Computed values

Compound  Space group  Case  Method  Remark  Ideal tensile strength (first peak of the true stress) [GPa]  Engineering tensile strain at the peak stress [%]  Change in the ideal tensile strength from the pure host's [%]
gallium nitride  No. 186  ordered alloy with indium at a site fraction x = 1/4 on the gallium sublattice, wurtzite-type, uncharged Ga₃InN₄ cell in space group P3m1 with full (0001) monolayers of In, [0001] tensile loading with all other stresses relaxed to zero  r2SCAN  not checked against measurements; earlier instabilities weren't tested  32.0  14  -7.5